Calculated properties

With DFT-r2SCAN, we obtain for the tantalum ruthenium silicide TaRu16Si15 [Fm-3m] a centre of the filled Ru d states of -3.89 eV.